crystal; space group; system; method; mean distance from Sn to its 2 nearest neighbours [Å]; mean distance from Pb to its 2 nearest neighbours [Å]
Sn2Pb2S2SeTe; Pm; 4 + 4 superlattice; PBEsol; 2.739; 2.928